First-principles data

| crystal | functional | remark | reaction enthalpy ΔH$_r$ at T = 298 K [kJ/mol] |
|---|---|---|---|
| the gas-phase reaction AlH2(NiPr2) → AlH2(NHiPr) + propene | ωB97M(2)//PBE0-D3(BJ) | not checked against measurements | 61.7 |